Simulation summary

Li2TlGaS4 [I-4, #82] by r²SCAN → magnetic moment 0.0 μB/atom
In3NbS2 [P-6m2, #187] by rev-vdW-DF2 → magnetic moment 0.0 μB/atom
Rb(AsF3)(BF4) [R3, #146] by r²SCAN → magnetic moment 0.0 μB/atom
Na2Hg3PbBi4 [P4/mmm] by GGA-PBEsol → magnetic moment 0.0 μB/atom
Ba2MgGe2 [P4/mbm, #127] by r²SCAN → magnetic moment 0.1 μB/atom
spherocobaltite (cobalt carbonate) by r²SCAN+U → magnetic moment 0.0 μB/atom
TaPt2 [Immm, #71] by r²SCAN+rVV10 → magnetic moment 0.0 μB/atom
NaAl5Ge [Cmcm, #63] by r²SCAN+rVV10 → magnetic moment 0.0 μB/atom
HfSn2O4 [P2_1/c, #14] by r²SCAN → magnetic moment 0.0 μB/atom
KCuH2 [R-3m, #166] by r²SCAN → magnetic moment 0.0 μB/atom
Cs2LiVO4 [Pmn2_1, #31] by r²SCAN → magnetic moment 0.0 μB/atom
MgThN2 [R-3m, #166] by r²SCAN → magnetic moment 0.0 μB/atom
AuSiAs [Cmc2_1, #36] by r²SCAN → magnetic moment 0.0 μB/atom
BaCuZnP2 [I-4m2] by GGA-PBEsol → magnetic moment 0.0 μB/atom
AlB2-type ScB2 [P6/mmm] by r²SCAN → magnetic moment 0.0 μB/atom
Hf3CdB4 [R-3m, #166] by r²SCAN → magnetic moment 0.0 μB/atom
LiZnI5 [P1, #1] by r²SCAN → magnetic moment 0.0 μB/atom
fluorite-type manganese(II) fluoride by r²SCAN+U → magnetic moment 0.0 μB/atom
Na2Sn2O3 [C2, #5] by r²SCAN → magnetic moment 0.0 μB/atom
ordered Hg2AsI0.5Br0.5 [Pmma, #51] by r²SCAN+rVV10 → magnetic moment 0.0 μB/atom
SrCdGe2O6 [C2/m] by r²SCAN → magnetic moment 0.0 μB/atom
Ba(N3)Br [P2_1/m, #11] by r²SCAN → magnetic moment 0.0 μB/atom
TiRh3 [Pm-3m, #221] by r²SCAN → magnetic moment 0.0 μB/atom
PbSb [Fm-3m, #225] by r²SCAN → magnetic moment 0.0 μB/atom
Cu3Au-type NbIr3 by r²SCAN → magnetic moment 0.0 μB/atom
Ta3W2NiSi3 [Amm2, #38] by r²SCAN → magnetic moment 0.0 μB/atom
HgSnF6 [R-3, #148] by r²SCAN → magnetic moment 0.0 μB/atom
ZnPt(CN)4 [P42/mcm] by r²SCAN → magnetic moment 0.0 μB/atom
Sc3HfC2 [R-3m] by r²SCAN → magnetic moment 0.0 μB/atom
Na2HfSe3 [R-3, #148] by r²SCAN+rVV10 → magnetic moment 0.0 μB/atom
Cs2ThCl6 [P-3m1, #164] by r²SCAN+rVV10 → magnetic moment 0.0 μB/atom
Zr3Ru2Rh4B6 [P1] by r²SCAN (remark: the magnetic order is undecided) → magnetic moment 0.0 μB/atom